Computed values

Q: What does DFT-PBEsol give for Mn2ZnC [P63/mmc, hexagonal]?
A: The DOS near E_F (about ±0.2 eV) is 0.557 states/eV per atom, the spin polarization around the Fermi energy is 13.44 % and the highest spin moment of any atom is 1.848 Bohr magnetons.